First-principles data

## H:Si(001)-2×1, band of the twist of SiH2 bonded to two Si (2 modes per cell) at the reacting site before the step H* + H* → H2(g) (with one atom from each of two neighbouring top atoms that aren't dimerised (SiH-H and SiH-H); each site atom also has an outer H), supercell cross-section 2.4 nm²
r²SCAN+rVV10 results
intensity-weighted band center in the harmonic approximation: 606 cm⁻¹
harmonic band position after H → D exchange: 429 cm⁻¹